Computed values

Crystal, Space group, Case, Theory, Remark, Result
Ti2N, No. 136, "solute Ru atoms, chemical potentials bounded by the elemental phases or spontaneous vacancy formation, competing compounds not considered", PBEsol on r2SCAN geometries, "not checked against measurements; a lower, disordered structure isn't counted; this route is in doubt", "Q_int (equilibrium, Ti-rich, from the most stable site) 2.70 eV; Q_int (equilibrium, N-rich, from the most stable site) 4.91 eV"
CoSi2, Fm-3m, "dissolved Pt, rich limits set by the pure elements or spontaneous vacancies, ignoring other compounds", optB86b-vdW on r2SCAN geometries, not checked against measurements, "Q_int (equilibrium, Co-rich, from the most stable site) 2.84 eV; Q_int (equilibrium, Si-rich, from the most stable site) 3.68 eV"
TiSi2, No. 70, "solute Rh atoms, chemical potentials bounded by the elemental phases or spontaneous vacancy formation, competing compounds not considered", RPBE on r2SCAN geometries, not checked against measurements, "Q_int (equilibrium, Ti-rich, from the most stable site) 2.44 eV; Q_int (equilibrium, Si-rich, from the most stable site) 3.48 eV"
HfN, No. 225, "solute W atoms, chemical potentials bounded by the elemental phases or spontaneous vacancy formation, competing compounds not considered", r2SCAN, not checked against measurements, "Q_int (equilibrium, Hf-rich, from the most stable site) 10.11 eV; Q_int (equilibrium, N-rich, from the most stable site) 10.99 eV"
Ti5Si3, No. 193, "solute Zn atoms, chemical potentials bounded by the elemental phases or spontaneous vacancy formation, competing compounds not considered", r2SCAN, not checked against measurements, "Q_int (equilibrium, Ti-rich, from the most stable site) 2.63 eV; Q_int (equilibrium, Si-rich, from the most stable site) 1.76 eV"
ZrB2, No. 191, "solute W atoms, chemical potentials bounded by the elemental phases or spontaneous vacancy formation, competing compounds not considered", r2SCAN, not checked against measurements; may not be converged with the cell's size; this route is in doubt, "Q_int (equilibrium, Zr-rich, from the most stable site) 12.02 eV; Q_int (equilibrium, B-rich, from the most stable site) 15.22 eV"
Ta, Im-3m, dissolved Ni, r2SCAN, this method missed its lab check, "equilibrium Ea for interstitial diffusion, from the ground-state site 2.38 eV"
NiSi, Pnma, "dissolved Mg, rich limits set by the pure elements or spontaneous vacancies, ignoring other compounds", PBEsol on r2SCAN geometries, not checked against measurements, "Q_int (equilibrium, Ni-rich, from the most stable site) 5.04 eV; Q_int (equilibrium, Si-rich, from the most stable site) 3.86 eV"
Ta2N, No. 162, "solute Ag atoms, chemical potentials bounded by the elemental phases or spontaneous vacancy formation, competing compounds not considered", r2SCAN, not checked against measurements, "Q_int (equilibrium, Ta-rich, from the most stable site) 5.85 eV; Q_int (equilibrium, N-rich, from the most stable site) 7.40 eV"
WSi2, I4/mmm, "dissolved Ru, rich limits set by the pure elements or spontaneous vacancies, ignoring other compounds", r2SCAN, not checked against measurements; may not be converged with the cell's size; this route is in doubt, "Q_int (equilibrium, W-rich, from the most stable site) 7.89 eV; Q_int (equilibrium, Si-rich, from the most stable site) 8.82 eV"
Ti, No. 194, solute Ag atoms, RPBE on r2SCAN geometries, the same calculation in r2SCAN missed its lab check, "equilibrium Ea for interstitial diffusion, from the ground-state site 3.14 eV"
MoSi2, No. 139, "solute Li atoms, chemical potentials bounded by the elemental phases or spontaneous vacancy formation, competing compounds not considered", RPBE on r2SCAN geometries, not checked against measurements; may not be converged with the cell's size; this route is in doubt, "Q_int (equilibrium, Mo-rich, from the most stable site) 4.98 eV; Q_int (equilibrium, Si-rich, from the most stable site) 4.29 eV"
TiN, Fm-3m, "dissolved Mn, rich limits set by the pure elements or spontaneous vacancies, ignoring other compounds", optB86b-vdW on r2SCAN geometries, not checked against measurements, "Q_int (equilibrium, Ti-rich, from the most stable site) 4.77 eV; Q_int (equilibrium, N-rich, from the most stable site) 7.28 eV"
WC, No. 187, "solute Na atoms, chemical potentials bounded by the elemental phases or spontaneous vacancy formation, competing compounds not considered", PBEsol on r2SCAN geometries, not checked against measurements, "Q_int (equilibrium, W-rich, from the most stable site) 6.65 eV; Q_int (equilibrium, C-rich, from the most stable site) 7.14 eV"
Mo2C, No. 60, "solute Cu atoms, chemical potentials bounded by the elemental phases or spontaneous vacancy formation, competing compounds not considered", r2SCAN, not checked against measurements, "Q_int (equilibrium, Mo-rich, from the most stable site) 3.80 eV; Q_int (equilibrium, C-rich, from the most stable site) 4.05 eV"
V2N, No. 162, "solute Co atoms, chemical potentials bounded by the elemental phases or spontaneous vacancy formation, competing compounds not considered", RPBE on r2SCAN geometries, not checked against measurements, "Q_int (equilibrium, V-rich, from the most stable site) 3.12 eV; Q_int (equilibrium, N-rich, from the most stable site) 4.39 eV"
Ta2C, P-3m1, "dissolved Co, rich limits set by the pure elements or spontaneous vacancies, ignoring other compounds", optB86b-vdW on r2SCAN geometries, not checked against measurements, "Q_int (equilibrium, Ta-rich, from the most stable site) 3.67 eV; Q_int (equilibrium, C-rich, from the most stable site) 4.66 eV"
Ta4N5, No. 87, "solute Al atoms, chemical potentials bounded by the elemental phases or spontaneous vacancy formation, competing compounds not considered", PBEsol on r2SCAN geometries, not checked against measurements, "Q_int (equilibrium, Ta-rich, from the most stable site) 5.14 eV; Q_int (equilibrium, N-rich, from the most stable site) 7.47 eV"
TaN, No. 187, "solute W atoms, chemical potentials bounded by the elemental phases or spontaneous vacancy formation, competing compounds not considered", PBEsol on r2SCAN geometries, not checked against measurements, "Q_int (equilibrium, Ta-rich, from the most stable site) 14.65 eV; Q_int (equilibrium, N-rich, from the most stable site) 17.32 eV"
Mo2N, No. 141, "solute Si atoms, chemical potentials bounded by the elemental phases or spontaneous vacancy formation, competing compounds not considered", r2SCAN, "not checked against measurements; the host's order may not be its lowest; the perfect host can distort, which makes this less sure; a lower, rearranged form of the interstitial may be missing; a lower, disordered structure isn't counted; this route is in doubt", "Q_int (equilibrium, Mo-rich, from the most stable site) 4.79 eV; Q_int (equilibrium, N-rich, from the most stable site) 4.82 eV"
TaC, Fm-3m, "dissolved Ti, rich limits set by the pure elements or spontaneous vacancies, ignoring other compounds", r2SCAN, not checked against measurements, "Q_int (equilibrium, Ta-rich, from the most stable site) 11.55 eV; Q_int (equilibrium, C-rich, from the most stable site) 12.18 eV"
MoN, No. 62, "solute Ni atoms, chemical potentials bounded by the elemental phases or spontaneous vacancy formation, competing compounds not considered", PBEsol on r2SCAN geometries, "not checked against measurements; the perfect host can distort, which makes this less sure; this route is in doubt", "Q_int (equilibrium, Mo-rich, from the most stable site) 5.08 eV; Q_int (equilibrium, N-rich, from the most stable site) 6.15 eV"
WN, Pm-3m, "dissolved Si, rich limits set by the pure elements or spontaneous vacancies, ignoring other compounds", PBEsol on r2SCAN geometries, not checked against measurements; this route is in doubt, "Q_int (equilibrium, W-rich, from the most stable site) 6.93 eV; Q_int (equilibrium, N-rich, from the most stable site) 6.93 eV"
ZrN, No. 225, "solute Li atoms, chemical potentials bounded by the elemental phases or spontaneous vacancy formation, competing compounds not considered", RPBE on r2SCAN geometries, not checked against measurements, "Q_int (equilibrium, Zr-rich, from the most stable site) 4.87 eV; Q_int (equilibrium, N-rich, from the most stable site) 6.84 eV"
Ta4N3, No. 139, "solute Ru atoms, chemically ordered phase, element-rich limits from the elemental references or spontaneous vacancies, no competing phases considered", PBEsol on r2SCAN geometries, not checked against measurements; this route is in doubt, "Q_int (equilibrium, Ta-rich, from the most stable site) 6.85 eV; Q_int (equilibrium, N-rich, from the most stable site) 7.85 eV"
NbC, No. 225, "solute W atoms, chemical potentials bounded by the elemental phases or spontaneous vacancy formation, competing compounds not considered", r2SCAN, not checked against measurements; this route is in doubt, "Q_int (equilibrium, Nb-rich, from the most stable site) 10.11 eV; Q_int (equilibrium, C-rich, from the most stable site) 10.17 eV"